We ran DFT-PBEsol on Cd4HgS5 in R-3m (on the lattice of Pb4HgS5) and found that its density of states within about 0.2 eV of the Fermi level is 0.402 states/eV per atom.
When SrAg4Zn in P-6m2 (+3% biaxial strain in the (0001) plane, other dimensions held) is calculated with DFT-PBEsol, the density of states within about 0.2 eV of the Fermi level is 0.446 states/eV per atom, the energy relative to the unstrained cell is 16.55 meV/atom and the mean in-plane stress, positive in tension is 3.984 GPa.
When Zr6RuGa2 in P-62m is calculated with DFT-r2SCAN, the density of states within about 0.2 eV of the Fermi level is 0.972 states/eV per atom, the shear modulus (Hill average) is 52.61 GPa, the Young's modulus (Hill average) is 136.9 GPa, the elastic constant C11 is 184.3 GPa, the elastic constant C12 is 80.01 GPa and the elastic constant C13 is 84.84 GPa.
When Ca2TaPt4Si3 in P-4m2 is calculated with r²SCAN+SOC, the density of states within about 0.2 eV of the Fermi level is 0.655 states/eV per atom.
We ran LAK on Ta2Cd in I4/mmm and found that its density of states within about 0.2 eV of the Fermi level is 0.964 states/eV per atom and its mean Fermi velocity is 3.710 10⁵ m/s.
We ran optB88-vdW on Ir5CuAl4 in P4/mmm (biaxial ε∥ = -1.5%, (001) plane) and found that its density of states within about 0.2 eV of the Fermi level is 0.264 states/eV per atom.
When Sc3IrO in R-3c is calculated with BLYP, the density of states within about 0.2 eV of the Fermi level is 1.014 states/eV per atom.
We ran r²SCAN+SOC on RePd5 in Cmmm (+2.4% biaxial strain in the (001) plane) and found that its density of states within about 0.2 eV of the Fermi level is 0.845 states/eV per atom, its energy relative to the unstrained cell is 12.95 meV/atom and its mean in-plane stress, positive in tension is 5.495 GPa.
When Pt3Cu4 in R3m (external pressure of 1.5 GPa) is calculated with TPSS, the density of states within about 0.2 eV of the Fermi level is 0.489 states/eV per atom.
When SnPt2S2Se4 in P3m1 (ε_[1-100] = -1.2%, uniaxial) is calculated with vdW-DF, the density of states within about 0.2 eV of the Fermi level is 0.103 states/eV per atom.
When 211 MAX phase Nb2AlC is calculated with DFT-r2SCAN, the density of states within about 0.2 eV of the Fermi level is 0.373 states/eV per atom, the shear modulus (Hill average) is 118.5 GPa, the Young's modulus (Hill average) is 292.2 GPa, the elastic constant C11 is 321.1 GPa, the elastic constant C12 is 106.3 GPa and the elastic constant C13 is 119.4 GPa. In the lab, it shows a shear modulus of 117 GPa and a Young's modulus of 286 GPa.
When Sc2PtCu2 in I4/mmm (under uniaxial strain of -2.4% in the [110] direction, other dimensions fixed) is calculated with r²SCAN+SOC, the density of states within about 0.2 eV of the Fermi level is 0.352 states/eV per atom.